Q: What does transition-state theory on optB88-vdW//r2SCAN+rVV10 give for the reaction Ru(C5H5)* + H2 → RuH(C5H5)* + H* (with that H on an atom that held the fragment) on hydroxylated monoclinic ZrO2(-111), with 4.5 bridging OH per nm², carrying the product of O-H* + RuCp2 → O-Ru(C5H5)* + CpH (1.33 nm² cell, gas at 10 Pa) (remark: not checked against measurements; a lower path may exist; the precursor's own reaction is doubtful)?
A: The Arrhenius activation energy at 250 °C, relative to the adsorbed state is 0.91 eV, the common logarithm of the forward reaction rate coefficient (per second, from the adsorbed state) at 250 °C is 2.5, the log10 of the backward rate constant (s⁻¹) at 250 °C is 1.7 and the base-10 logarithm of the per-site forward rate in s⁻¹ at 250 °C, assuming no reverse reaction is -6.1.

Q: What does r2SCAN+rVV10//rev-vdW-DF2 give for the reaction Ru(tmm)(CO)3* + O* → Ru(tmm)(CO)2* + CO2* on Ru(10-11) (tmm: trimethylenemethane) (remark: this method puts whole depositions too far uphill)?
A: The energy of reaction with all species adsorbed separately is 0.39 eV.

Task: estimate the transition-state theory on HSE06-D3(BJ)//r2SCAN+rVV10 result for the reaction Si2H6(g) → SiH3* + SiH3* (dissociative adsorption) at the two atoms of one dimer (bare Si and bare Si) on Si(001)-(2×1) with H on the surrounding sites and one Ga atom in the nearest non-bonded equivalent top-layer site (no H on Ga, 2.36 nm² cell) (remark: r2SCAN+rVV10 missed its lab check on barriers).
Answer: log10[k(800 °C)/s⁻¹], starting from the adsorbed state 9.2 and log10[k(1000 °C)/s⁻¹], starting from the adsorbed state 9.7

Task: estimate the RPBE on rescaled rev-vdW-DF2 geometries result for Si in place of one Mo atom 5.0 Å below the Si-terminated tetragonal MoSi2(112) surface (remark: the same calculation in rev-vdW-DF2 missed its lab check on pure metals).
Answer: substitutional formation energy E_form (Si supplied by solid silicon, Mo removed to solid molybdenum) 4.02 eV

Q: What does DFT-r2SCAN give for a Ta substitutional on Hf in HfZrO4 (space group Pc, No. 7) (polar orthorhombic phase, Hf and Zr in alternate (001) planes, charge +1, atom: O with 1 Ta at 1.93 Å, 1 Hf at 2.22 Å and 1 Zr at 2.27 Å, 1.9 Å from the defect)?
A: The ground-state Bader charge of O is -1.26 e and the Bader charge difference Δq of O (defective minus pristine crystal) is 0.06 e.

Task: estimate the LAK on r2SCAN geometries result for an O atom (bonded to 1 Ga and 2 Zn at 1.79 to 1.96 Å) in amorphous InGaZnO4 of low density (5.24 g/cm³) (defect-free, quenched sample 1) (remark: such values missed their lab check; a learned potential made the glass; the sign means little, as η is near 1).
Answer: electric quadrupole coupling constant C_Q of the O-17 nucleus 4.42 MHz

Q: What does transition-state theory on rev-vdW-DF2//r2SCAN+rVV10 give for the reaction Hf(MeCp)2Me2 → Hf(MeCp)2Me* + Me* (Hf(MeCp)2Me2 = dimethylbis(methylcyclopentadienyl)hafnium) on clean (111) facet of Pt (1.07 nm² cell, gas at 10 Pa) (remark: this method missed its lab check on sticking probabilities; a lower, reacted state exists; its electronic state is in doubt; with estimated vibrations)?
A: The common logarithm of the forward reaction rate coefficient (per second, from the adsorbed state) at 250 °C is 10.9.

Task: estimate the r2SCAN-D4/SMD//B3LYP-D4 result for the aqueous oxidation of the Si-H bond of SiH(GeH3)F-H (a cluster model of SiGe) by H2O2 (3 further explicit waters, etchant at 1 mol/L, multistep oxidation) (remark: this method missed its lab check).
Answer: complexation free energy at 25 °C (reactant complex minus separated reactants) 22.4 kJ/mol, ΔG of the adduct intermediate with respect to the separate reactants at 25 °C 29.3 kJ/mol, Gibbs free energy of TS2 (H–O bond formation, Si–H and O–O bond cleavage) relative to the separated reactants at 25 °C 60.5 kJ/mol and Gibbs free energy of the product complex relative to the separated reactants at 25 °C -426.6 kJ/mol

Q: What does rev-vdW-DF2 give for SiHSiH adsorbed on Rh(111) (remark: some starts fell apart, so it may be short-lived)?
A: The net atoms-in-molecules (AIM) charge of the adsorbate is 1.49 e, the ΔΦ_ads at an area of 1.01 nm² per adsorbate is -0.39 eV and the harmonic ν_max of the adsorbate is 2101 cm⁻¹.

Q: What does DD-PBE0 on HSE06 geometries give for interstitial H next to a native C interstitial in 4H-SiC (4H polytype, charge 0, spin 1/2, about Cs symmetry, nucleus: C with 4 Si at 1.88 to 1.91 Å, 3.01 Å from the atom with the most spin, mean of 2 alike)?
A: The ¹³C Fermi contact term a is 18.6 MHz, the b(¹³C) (where A∥ = a + 2b) is 1.78 MHz and the integrated spin magnetization in the atom's Voronoi volume is 0.017 electrons.

Q: What does r2SCAN+rVV10 give for GaMe adsorbed on hydroxylated α-Al2O3(0001), with 15.3 bridging OH per nm² (coverage 0.73 per nm², intact)?
A: The surface deformation energy is 0.16 eV, the adsorbate contribution to the deformation energy is 0.01 eV, the interaction energy of the deformed adsorbate and surface is -1.09 eV, the nonlocal dispersion component of E_ads is -0.24 eV, the change in vibrational zero-point energy (ZPE) due to adsorption is 0.06 eV and the highest-frequency harmonic mode of the adsorbate is 3070 cm⁻¹.

Task: estimate the DFT-PBEsol result for Mo-site Mg impurity at the mixed dislocation (b = 1/2⟨111⟩, character angle 71°) in Mo (space group Im-3m, No. 229) (Burgers vector 1/2⟨111⟩, line along ⟨111⟩, glide plane (110), one defect per 8.1 Å of line).
Answer: dNN(Mg) at the dislocation core 2.75 Å, Löwdin charge on Mg at the dislocation core 1.13 e, separation between the most favourable binding site and the centre of the dislocation core 2.3 Å and excess Voronoi volume of the lowest-energy site, evaluated in the undecorated dislocation core 12.4 %

Q: What does PBEsol + Boltzmann transport give for C54 TiSi2(001) with 7.6 N atoms per nm², deposited at random and annealed (mean of 2 samples, 157 Å² surface cell, with a the shortest axis and c the longest) (remark: the same calculation in r2SCAN missed its lab check on pure metals; the bare face reconstructs in this cell)?
A: The diffusivity of surface scattering, 1 - p (0 if perfectly specular) is 0.808, the surface-scattering contribution to the resistivity–thickness product per surface, thick-film limit, averaged over current directions is 13.33 μΩ cm nm, the excess resistivity × film thickness per surface, thick-film limit, for current flow along [100] is 14.63 μΩ cm nm and the excess resistivity × film thickness per surface, thick-film limit, for current flow along [010] is 12.04 μΩ cm nm.

Q: What does RPBE ΔSCF on r2SCAN+rVV10 geometries give for a Hf atom (bonded to 4 I, and to 4 W of the surface) of intact adsorbed HfI4 on uncovered (110) face of tungsten (coverage 0.88 per nm²) (remark: not checked against measurements; partly dissociated, with a bond stretched by over 18%; less sure for a transition metal in a compound)?
A: The Hf 4f7/2 chemical shift from hafnium bonded to 4 I in the free HfI4 molecule, vacuum-referenced by adding the adsorbate-free surface's work function is -3.29 eV.

Task: estimate the r2SCAN on HSE06 geometries result for a vacancy of O in MgO (space group Fm-3m) (charge +1, spin 1/2, about Oh symmetry, nucleus: Mg with 6 O at 2.09 to 2.14 Å, 2.91 Å from the atom with the most spin, mean of 24 alike) (remark: the isotropic part lacks core polarization).
Answer: isotropic hyperfine constant a(²⁵Mg) -0.43 MHz and dipolar hyperfine constant b(²⁵Mg) with A∥ = a + 2b -0.05 MHz

Task: estimate the scalar-relativistic r2SCAN result for an isolated neutral Ni–Tl atom pair (lowest electronic state found, positive if the Tl end is positive).
Answer: μ at 0.8 Å separation 1.94 D, μ at 0.9 Å separation -0.20 D, μ at 1 Å separation -0.01 D, μ at 1.1 Å separation -0.50 D, μ at 1.2 Å separation 0.33 D and μ at 1.3 Å separation -0.28 D

Task: estimate the PBEsol (partly with r2SCAN force constants) + T-matrix and Boltzmann transport result for interstitial Li in beta-Si3N4 (space group P63/m) (charge +1, no free-carrier scattering, 1e20 defects/cm³) (remark: the same calculation in r2SCAN missed its lab check on dopants that give free carriers; the defect's scattering is probably a little low; this method makes the pure crystal's conductivity far too high; rough, as an atom is too loosely held to be harmonic).
Answer: ⟨τph-def⁻¹⟩ at 2 THz 0.16 ns⁻¹, ⟨τph-def⁻¹⟩ at 3 THz 61 ns⁻¹, ⟨τph-def⁻¹⟩ at 4 THz 2.9 ns⁻¹, ⟨τph-def⁻¹⟩ at 6 THz 8.5 ns⁻¹, ⟨τph-def⁻¹⟩ at 8 THz 44 ns⁻¹ and ⟨τph-def⁻¹⟩ at 12 THz 10 ns⁻¹

Q: What does r2SCAN with HSE06 band edges give for interstitial Cr in o-HfO2 (space group Pca2_1, No. 29) (remark: a lower state may be missing; less sure for a partly filled d or f shell; an unsure finite-size correction; the carriers may be the host's own; a charge may not be stable; the host's gap may be too narrow)?
A: The (5+/4+) defect level above the top of the valence band is 0.48 eV and the (5+/4+) defect level below the bottom of the conduction band is 5.60 eV.

Q: What does HSE06 ΔSCF give for an O atom (bonded to 1 C at 1.46 Å and 1 Si at 1.65 Å with an angle of 110°; 0.6 Å into the amorphous SiO2 from the interface at the C face (000-1) of 4H-SiC) in a stack of SiO2 on the polar planes of SiC (4H polytype, model 3) (remark: atoms' shifts narrowly missed their lab check; one small model of the interface)?
A: The EB − ⟨EB⟩ for O 1s (average taken inside the amorphous SiO2) is -0.91 eV.

Q: What does transition-state theory on r2SCAN+rVV10 give for the reaction RuCpEt(CO)2 → Ru(C5H5)Et(CO)* + CO (RuCpEt(CO)2 = dicarbonyl(cyclopentadienyl)(ethyl)ruthenium) on H-terminated Si(100)-(2×1), one H per surface dimer atom (1.18 nm² cell, gas at 10 Pa) (remark: this method missed its lab check on sticking probabilities; a lower path may exist; with estimated vibrations)?
A: The log10(net TOF / s⁻¹) at 150 °C, without competing reactions is -22.6, the log10(net TOF / s⁻¹) at 250 °C, without competing reactions is -18.3, the log10(net TOF / s⁻¹) at 350 °C, without competing reactions is -15.4 and the log10(net TOF / s⁻¹) at 450 °C, without competing reactions is -13.3.

Task: estimate the HSE06 on r2SCAN+rVV10 geometries result for polar orthorhombic (Pca21) Hf0.5Zr0.5O2 with Y on 6.25% of the cation sites and compensating vacancies on 1.56% of the O sites ((001) film at +3% biaxial strain, one quasi-random Hf15Zr15Y2O63 cell, lowest unconstrained path found for polarization reversal in 32 formula units) (remark: not checked against measurements; the path passes a structure below both polar states; its saddle is one of uniform reversal).
Answer: energy barrier for polarization reversal 11.3 meV per formula unit

Q: What does r2SCAN on r2SCAN+rVV10 geometries give for the reaction Al-O + HF → Al-F + H-O of one molecule with one Al-O bond in Al2SiO5 in the amorphous state (at one 1.8 Å bond picked as typical, with the attacked Al bonded to 4 O, and the leaving O to 1 Si and 2 Al at angles of 92° and 138° to the bond) (remark: the same calculation in r2SCAN+rVV10 missed its lab check on reaction energies; a learned potential made the glass; the search is unsure in glasses with a metal)?
A: The ΔE_rxn (vs. free molecule + empty glass, negative = favourable) is 0.25 eV.

Task: estimate the r2SCAN + a Boltzmann size-effect model result for Cu3Au-type TiIr3 ((001) top surface, current in that plane and perpendicular to [100], single crystal with fully diffuse surfaces) (remark: not checked against measurements; its bulk resistivity comes from a calculation that missed its lab check).
Answer: 295 K resistivity of a square nanowire, 5 nm × 5 nm cross-section 30.8 μΩ cm, 295 K resistivity of a square nanowire, 10 nm × 10 nm cross-section 21.7 μΩ cm and 295 K resistivity of a square nanowire, 20 nm × 20 nm cross-section 17.1 μΩ cm

Q: What does ωB97M-V//ωB97X-D3(BJ) give for the gas-phase ion-pair formation e⁻ + Ta(NtBu)(OH)2 → Ta(NtBu)(OH)⁺ + OH⁻ + e⁻ (remark: not checked against measurements)?
A: The thermodynamic energy threshold E_thr at 0 K is 10.47 eV.

Task: estimate the ωB97X-D3(BJ) result for the gas-phase ligand exchange InCp + AlCl3 → InCl + AlCpCl2.
Answer: ΔS of reaction at 1 bar and 298 K 13.6 J/(mol K) and ΔZPE_rxn 2.4 kJ/mol

Task: estimate the DFT-r2SCAN result for Heusler ScPt2In (remark: the lattice has imaginary phonons at 295 K in one or more functionals).
Answer: a 6.548 Å

Task: estimate the RPBE//r2SCAN+rVV10 result for the removal of one surface atom as GeH2Br(g) on initially bare Ge(100), with buckled dimers (p(2×2)), after adsorbing 6.3 HBr per nm² (1.28 nm² cell) (remark: not checked against measurements; a rebuilt layer, which a real surface needn't reach; an upper bound).
Answer: energy cost of removal at the easiest site found, with any ligands abstracted from the surface 1.86 eV

Task: estimate the B2GP-PLYP-D3(BJ)//ωB97X-D3(BJ) result for the gas-phase dissociative electron attachment e⁻ + GaMe(Me-amd) → GaMe + Me-amd⁻ (Me-amd: N,N'-dimethylacetamidinato) (remark: not checked against measurements).
Answer: thermodynamic energy threshold E_thr at 0 K 0.68 eV

Task: estimate the r2SCAN+rVV10 result for Lu-doped rocksalt Al0.67Sc0.33N with 4.17% of the cation sites substituted (stress-free, one quasi-random Al30Sc16Lu2N48 cell).
Answer: volume per cation 19.16 Å3

Task: estimate the ωB97X-D3(BJ) result for gaseous Rh(dmae)2⁺ (singlet, cation of: bis(2-dimethylaminoethoxo)rhodium).
Answer: Rh–O distance (center to ligand) 1.837 Å, Rh–N distance (center to ligand) 2.093 Å, angle subtended at Rh by two N atoms 176 deg, N-Rh-O bond angle (min.) 86 deg, maximum N-Rh-O angle 93 deg and angle subtended at Rh by two O atoms 146 deg

Q: What does a collision-limit estimate on ωB97M(2)//PBE0-D3(BJ) give for the gas-phase reaction GaH2Et → GaH2 + Et (remark: not checked against measurements)?
A: The log₁₀ of the upper-bound high-pressure-limit rate coefficient in s⁻¹ at 200 °C is -14.6, the log₁₀ of the upper-bound high-pressure-limit rate coefficient in s⁻¹ at 300 °C is -8.8 and the log₁₀ of the upper-bound high-pressure-limit rate coefficient in s⁻¹ at 400 °C is -4.7.

Task: estimate the optB88-vdW//rev-vdW-DF2 result for the C2 adsorbate on an ε-TaN(10-11) slab with N termination (remark: the same calculation in rev-vdW-DF2 missed its lab check).
Answer: formation energy ΔEf with respect to gaseous CH4 and H2 2.34 eV